DFT results

According to PET-MAD-S 1.6 (machine-learned potential), Li2MgS4Ti in I-4, No. 82 (remark: without LO-TO splitting) has a highest-frequency Γ mode without LO–TO splitting of 412 cm-1.